Calculated properties

| Formula | Symmetry | Case | Theory | Result |
|---|---|---|---|---|
| Ti4O3N | Pm-3m | - | r2SCAN, for the best-conducting or the mean polarisation | E_pl of the lowest plasmon mode (best-conducting or average polarization) 4.22 eV |
| Al9Bi2CaSb7Te | R3m, No. 160 | - | r2SCAN | mass density 4.60 g/cm³; cohesive energy 3.31 eV/atom |
| As4Ga2MgSn | I-4, No. 82 | wavelength: 1000, thickness: 2500, diameter: 30, bias: 5, gap: HSE06, bands: semilocal | AMSET (on r2SCAN's bands) | photodiode electron mobility μ_n 4350.8 cm²/(V s); μ_h (photodiode) 219.7 cm²/(V s) |
| FN2Nb2O | Cmmm, No. 65 | - | r2SCAN | E_form -2.03 eV/atom |